## Mo1 Pd1 Zr2 [P4/mmm]
HISS results
theoretical band gap: 0.00 eV

## TiNbGaAl [Pmmm]
TPSS results
density of states within about 0.2 eV of the Fermi level: 0.561 states/eV per atom
mean Fermi velocity: 4.765 10⁵ m/s

## O1 Pt3 S5 [R3]
rVV10 results
remark: doubtful
electron effective mass: 0.36 electron masses

## C1 Ga1 Sc3 [P6_3/mmc]
r2SCAN results
formation energy: -0.69 eV per atom

## Ag4 Ca1 P2 [Cmmm]
HSE06 results
volume: 18.5 Å³ per atom

## Cd4Se3O [P-43m]
AK13 results
hole mass (harmonic mean over directions): 0.418 m_e

## HfTi3Zn4 [I4/mmm]
PBEsol results
remark: doubtful: the cell and its end members may not have kept one structure
energy of mixing from TiZn and HfZn in the P4/mmm structure: 21.87 meV/atom

## Cd5 Mg1 S4 Se2 [P-3m1]
HISS results
theoretical band gap: 1.07 eV

## As1 B3 N2 [P3m1]
PBEsol results
density of states within about 0.2 eV of the Fermi level: 0.103 states/eV per atom

## Cd2 La3 [I4/mmm]
SOGGA results
density of states within about 0.4 eV of the Fermi level: 1.024 states/eV per atom

## Cs1 Hf1 Li2 Rb1 Se4 [P2]
optB86b-vdW results
remark: doubtful: it includes the strain energy of another functional's geometry
energy of mixing from Cs2Li2HfSe4 and Rb2Li2HfSe4 in the C222 structure: 2.011 meV/atom

## Ga2 Po1 Te4 [I4/m]
r2SCAN results
formation energy: -0.33 eV per atom

## Te4Sb3AsSe2 [Cm]
HSE06+D3(BJ) results
theoretical smallest direct gap: 0.298 eV
hole mass (harmonic mean over directions): 0.180 m_e

## Sc2PBi [P63/mmc], +0.5% biaxial strain in the (11-20) plane
HSE06 results
lowest optical phonon at the zone centre (negative if imaginary): 59.30 cm⁻¹

## Sn5S2Se2Te [R3m], +2.4% biaxial strain in the (10-10) plane
LDA results
remark: doubtful: the gap is so narrow that the bands may be crossed or inverted
theoretical smallest direct gap: 0.226 eV

## As1 Bi1 Sb2 Sc4 [P2/m], -3.6% biaxial strain in the (001) plane
HSE06 results
theoretical band gap: 0.00 eV